tetragonal Pb2Pd [I4/mcm], (1 0 0) surface plane, 10.3 Å thick by MACE-MPA-0 (machine-learned potential) -> surface energy per unit area 0.48 J m-2
Co2Pt3Ni4 [C2/m], (001) surface, 11.1 Å film by r2SCAN -> surface energy per unit area 2.30 J m-2
cubic FeGaHfRu [F-43m], (1 1 0) surface plane, 4.3 Å thick by SevenNet-l3i5 (machine-learned potential) -> surface energy per unit area 1.77 J m-2
tetragonal CoNi2Pd [P4/mmm], (1 1 0) surface plane, 7.3 Å thick by HSE12s (remark: doubtful: it includes the strain energy of another functional's geometry) -> surface energy per unit area 0.91 J m-2
orthorhombic Ba2Pt3 [Cmce], (1 1 0) surface plane, 4.9 Å thick by PBEsol -> surface energy per unit area 1.02 J m-2
orthorhombic CuIrZr [Cmcm], (1 0 0) surface plane, 4.2 Å thick by r2SCAN+SOC (remark: doubtful: it includes the strain energy of another functional's geometry) -> surface energy per unit area 2.14 J m-2
hexagonal AsHf6Sb2 [P-62m], (10-10) surface plane, 19.4 Å thick by PET-OMat-S (machine-learned potential) -> surface energy per unit area 1.32 J m-2
tetragonal FePt4 [I4/m], (1 1 0) surface plane, 8.7 Å thick by PBEsol -> surface energy per unit area 2.49 J m-2
cubic CuHfMgZn [F-43m], (1 1 0) surface plane, 6.7 Å thick by HSE06 (remark: doubtful: it includes the strain energy of another functional's geometry) -> surface energy per unit area 1.59 J m-2
orthorhombic Ag2In [Pnma], (0 1 0) surface plane, 4.2 Å thick by LDA (remark: doubtful: it includes the strain energy of another functional's geometry) -> surface energy per unit area 0.99 J m-2
tetragonal Al3FeSc4 [P4/mmm], (1 1 0) surface plane, 4.5 Å thick by r2SCAN (remark: doubtful: it includes the strain energy of another functional's geometry) -> surface energy per unit area 1.41 J m-2
B27-titanium monoboride, (1 1 0) surface plane, 5.4 Å thick by r2SCAN -> surface energy per unit area 3.29 J m-2